- HfO2(-111) (monoclinic, hydroxylated, terminal OH 2.3/nm², bridging OH 2.3/nm²), band of the bend of OH bonded to two Hf (mixed with the symmetric Hf-O stretch of OH bonded to two Hf; antisymmetric Hf-O stretch of O bonded to four Hf; the 7th highest in wavenumber of 7 such; one mode per cell) at the reacting site before the step O-H* + O-Hf(OH)3* → (O)2Hf(OH)2* + H2O (earlier: HfCl4 binds at O-H and loses Cl as HCl, then H2O replaces the grafted group's Cl with OH, releasing HCl (three times)), cell covering 1.3 square nanometres: r2SCAN+rVV10 (remark: such values missed their lab check in r2SCAN+rVV10; less sure, as it couples to atoms that were held) ω_harm 418 cm-1
- cubic Si (Fd-3m, #227), interstitial Zr at the perfect 60° dislocation, Burgers vector 1/2⟨110⟩, line along ⟨110⟩, glide plane (111), core structure: glide set, with a 5/7 ring and its core atoms paired along the line, one defect per 15.4 Å of line: DFT-r2SCAN (remark: this method missed its lab check; the clean dislocation would itself be charged) defect–dislocation interaction energy at defect charge q = +1, with attraction counted as positive 1.53 eV
- H-terminated Ge(110) (one H per surface Ge atom), etch step (*Ge)(*GeH)2Ge• + CH2F2(g) → (*Ge)(*GeH)2GeF + CH2F(g) (the dangling bond taking F from CH2F2), computational cell spanning 1.36 nm² in the surface plane: r2SCAN+rVV10 change in surface-normal dipole per cell at the TS vs. the pre-reaction surface (outward positive) 0.13 e Å, partial atomic charge (Hirshfeld) of the reacting Ge in the transition structure 0.10 e, partial atomic charge (Hirshfeld) of the reacting C in the transition structure 0.10 e, partial atomic charge (Hirshfeld) of the reacting F in the transition structure -0.19 e, dipole moment change Δμ_z per cell (z pointing out of the surface, after minus before the step, any volatile product removed) -0.14 e Å
- reaction PH2* → PH* + H* on β-Mo2N(001): non-spin-polarized r2SCAN+rVV10//rev-vdW-DF2 (remark: the same calculation in rev-vdW-DF2 missed its lab check; these minima needn't be the lowest) forward energy barrier measured from the nearest reactant-side minimum along the reaction path 0.025 eV, intrinsic reverse barrier from the local minimum adjoining the transition state on the product side 1.179 eV
- 4H-CSi, chlorine–fluorine defect pair (Cl_C–F_i), at the h site of C, total magnetic moment 1 μ_B for q = +1 and 0 μ_B for q = 0: DFT-HSE06 (remark: such values missed their lab check) lattice relaxation energy in charge state +1, starting from the relaxed structure of charge state 0 0.42 eV, electron–phonon coupling strength (Huang–Rhys factor) in charge state +1, from the geometry of charge state 0 7.1, effective vibrational energy ħΩ of the charge +1 state along the +1/0 configuration coordinate 52 meV, lattice relaxation energy in charge state 0, starting from the relaxed structure of charge state +1 0.27 eV, electron–phonon coupling strength (Huang–Rhys factor) in charge state 0, from the geometry of charge state +1 4.4, effective vibrational energy ħΩ of the charge 0 state along the +1/0 configuration coordinate 50 meV
- alpha-Al2O3 (R-3c, #167), germanium–lanthanum defect pair (Ge_Al–La_Al), most stable geometry for each charge state: DD-r2SCAN (remark: not checked against measurements) defect relaxation volume in charge state -1 at E_F = E_VBM 28.7 Å^3, relaxation volume ΔV_rel of the -1 charge state, Fermi energy at the conduction band edge 20.6 Å^3, strain derivative of the defect formation energy, dE_f/dε, for biaxial tension in the (001) plane, q = -1, E_F at the VBM -1157 meV/%, strain derivative of the defect formation energy for uniaxial stress along [100] (tensile strain positive), charge state -1, E_F at the VBM, minimum over defect orientations -431 meV/%, maximum strain derivative of the defect formation energy over orientations, uniaxial tension along [100], charge state -1, Fermi level at the VBM -371 meV/%
- uncharged 180° domain wall in an NbOI2-type monolayer of NbOFCl (F above, Cl below), started between two pairs of chains, two walls per 2 cells: r2SCAN+rVV10 (remark: not checked against measurements; the wall may be at a saddle, and functionals differ widely) domain wall energy (negative if stripe domains are favored) -0.65 meV/Å, max. polar off-centering between DWs divided by the monodomain value 1.05
- metathesis reaction BH2Br + SiH4 → BH3 + SiH3Br in the gas phase: transition-state theory with Eckart tunneling on CCSD(T)//ωB97X-D3(BJ) (remark: not checked against measurements; its basis overbinds saddles with such heavy atoms, so the barrier is probably too low) common logarithm of the high-pressure limiting rate coefficient in cm³ molecule⁻¹ s⁻¹ at 100 °C -21.5, common logarithm of the high-pressure limiting rate coefficient in cm³ molecule⁻¹ s⁻¹ at 200 °C -19.6, common logarithm of the high-pressure limiting rate coefficient in cm³ molecule⁻¹ s⁻¹ at 300 °C -18.4, common logarithm of the high-pressure limiting rate coefficient in cm³ molecule⁻¹ s⁻¹ at 400 °C -17.5
- bilayer of one GaSe-type InS layer on one polar α-In2Se3-type Ga2Se3 layer, 1×1/1×1 supercell, strain on the polar layer, polarization pointing toward GaSe-type InS, which sits on the polar layer's fourfold-coordinated side: HSE06 on r2SCAN+rVV10 geometries (remark: not checked against measurements) top of the valence band at 0.33 of the distance from Γ to M referred to the vacuum level above -5.534 eV, wavefunction weight on layer 1 from the bottom at the valence band edge E_v 100 %, wavefunction weight on layer 2 from the bottom at the valence band edge E_v 0.00 %, conduction band minimum at Γ relative to the top vacuum level -4.269 eV, layer-projected weight of the conduction band minimum (CBM) on layer 1 from the bottom 24 %, layer-projected weight of the conduction band minimum (CBM) on layer 2 from the bottom 76 %
- antiparallel bilayer of H-WTe2 in AbA CbC stacking, site order: bottom to top, uppercase = anion: DFT (LDA) (remark: not checked against measurements) valence-band maximum (VBM) vs. vacuum above the slab -4.971 eV, CB edge position vs. top vacuum level -3.828 eV
- transition state of the gas-phase protolysis WHCp2F + HF → WCp2F2 + H2, singlet PES: ωB97X-D3(BJ) absolute value of the imaginary frequency 123 cm-1, W···H separation in the additional bonding contact between the reactants 1.65 angstrom, W-H MBO (additional reactant–reactant bond) 0.83, total Hirshfeld charge of the reactant 1 fragment 0.46 e
- elementary step CH3CH2OH* → CH3CHOH* + H* on (CH3)3CN-covered Mo(110) with 2.9 preadsorbed (CH3)3CN per nm², 1.75 nm² of surface per periodic cell: r2SCAN+rVV10//rev-vdW-DF2 (remark: the same calculation in rev-vdW-DF2 missed its lab check on clean surfaces' barriers) E_TS − E_IS, with the adsorbed reactant as initial state 0.75 eV, E_a of the reverse step, with the products adsorbed apart as the reference 1.34 eV